compound  system  functional  remark  result
reaction O2* → 2 O* on Ru/Si-terminated CsCl-type RuSi(110)  -  harmonic transition-state theory on RPBE//rev-vdW-DF2  it probably has a faster way to split; no saddle was found on the path  log10 of the forward rate constant in s⁻¹ (200 °C) 12.9; log10 of the forward rate constant in s⁻¹ (300 °C) 13.0; log10 of the forward rate constant in s⁻¹ (400 °C) 13.1; log10 of the backward rate constant in s⁻¹ (300 °C, per site at unit coverages) -16.3; log10 of the reaction probability per collision from the gas (300 °C) 0.0
reaction SiHCl₃(g) → SiCl₃(g) + H(g)  -  PBE0-D3(BJ)//ωB97X-D3(BJ)  not checked against measurements  bond dissociation energy at 0 K 3.68 eV
anatase titanium(IV) oxide  magnesium-for-titanium substitution (Mg_Ti), charge -1, spin 1/2, about C2v symmetry, nucleus: O with 3 Ti at 1.93 to 1.99 Å, 2.71 Å from the atom with the most spin, mean of 4 alike  DD-PBE0 on HSE06 geometries  this charge is never the stable one  isotropic ¹⁷O hyperfine coupling a -8.62 MHz; axial ¹⁷O hyperfine coupling b (A∥ = a + 2b) -7.35 MHz; quadrupole coupling eQVzz/h of ¹⁷O -1.13 MHz; net spin on the atom (in its Voronoi cell) 0.042 electrons
amorphous HfO2 with 6.7 OH per nm²  surface Hf atom (bonded to 6 O, and to Br of the adsorbate; 3.1 Å below the adsorbate-free surface's top heavy atom) beside intact adsorbed HfBr4, coverage 0.84 per nm²  PBEsol ΔSCF on r2SCAN+rVV10 geometries  its lab check passed, but had no case like this; one small patch, and a learned potential made the glass; its calibration, in a metal, may not carry over; less sure for a transition metal in a compound  core-level Hf 4f7/2 binding energy (from the vacuum level of the adsorbate-free surface, calibrated to one measured line) 20.62 eV
zinc monoxide (ZnO)  vacancy–aluminum defect pair (V_Zn–Al_Zn), lowest-energy structure taken separately for each charge  HSE06  not checked against measurements  relaxation volume (charge 0) -0.9 Å³; slope of the formation energy with tensile biaxial strain in the (001) plane (charge 0) -6 meV/%; slope of the formation energy with tensile strain under uniaxial stress along [100] (charge 0, minimum over orientations) -15 meV/%; slope of the formation energy with tensile strain under uniaxial stress along [100] (charge 0, maximum over orientations) 11 meV/%
wurtzite Al₀.₇₅Sc₀.₂₅N carrying Hf on the cation sublattice at 2.08% site occupancy and C on the anion sublattice at 2.08% site occupancy  unstressed single-domain crystal, disorder represented by a single Al₃₅Sc₁₂HfCN₄₇ quasirandom cell  PBEsol  not checked against measurements  elastic constant C11 309 GPa; elastic constant C12 148 GPa; elastic constant C13 129 GPa; elastic constant C33 210 GPa; elastic constant C44 99 GPa
low-density amorphous InGaZnO₄ (5.53 g/cm³)  O atom (bonded to 4 In; 3.59 Å from the defect) at an O vacancy (charge 0; the missing O was bonded to 2 In and 1 Zn; nearest metals In at 1.6 Å, In at 1.9 Å, Zn at 3.4 Å, Zn at 3.4 Å and Zn at 3.5 Å)  r2SCAN  such values missed their lab check; a learned potential made the glass  quadrupole coupling C_Q of ¹⁷O 2.15 MHz; field-gradient asymmetry η 0.43
V_In with added H near the a-Al₂O₃/a-In₃GaZn₂O₈ interface  at a depth of 2.3 Å in amorphous In₃GaZn₂O₈ from interface 1  HSE06  one site in one model; the glass itself may hold the carrier; the passivant doesn't stay bonded at the defect; the defect moves or rebonds away from this site; includes a wider rearrangement of the stack; its depth differs with its charge; this method missed its lab check  transition level above valence band of amorphous In3GaZn2O8 (+3/+2) 0.31 eV
wurtzite GaN with compensating vacancies on 4.17% of the cation sites and compensating vacancies on 4.17% of the N sites  stress-free, Ga46N46 cell, single domain  r2SCAN  not checked against measurements  piezoelectric constant d33 2.6 pm/V; piezoelectric constant d31 -2.1 pm/V; piezoelectric constant d15 -3.5 pm/V; piezoelectric constant d33,f of a clamped film (along c) 1.61 pm/V
the reactant complex of the gas-phase ligand exchange PtCl2(CO)2 + AlI3 → PtClI(CO)2 + AlClI2  singlet  ωB97M-V//ωB97X-D3(BJ)  not checked against measurements  enthalpy at 298 K relative to the separated reactants -80.9 kJ/mol
gaseous WF6(SMe2)  name: (dimethyl sulfide)hexafluorotungsten  ωB97M-V without VV10//ωB97X-D3(BJ)  not checked against measurements  mean static electronic polarizability 14.3 Å³
amorphous SiO₂ surface bearing 4.1 OH groups per nm²  reaction O-H* + MoO2Cl2 → O-MoO2Cl* + HCl at a full inhibitor layer of pyridine (bound by pyridine → pyridine*; 2.1 per nm²), less one molecule per cell,, surface cell area 1.45 nm²  optB88-vdW//r2SCAN+rVV10  not checked against measurements; one patch of a glass that a learned potential made; the slab has a lower form  transition-state energy (relative to the separated reactants) -0.25 eV; activation barrier (from the adsorbed state) 0.95 eV; reaction energy (from the separated reactants to the adsorbed products) -0.44 eV; reaction energy (from the separated reactants to the separated products) -0.07 eV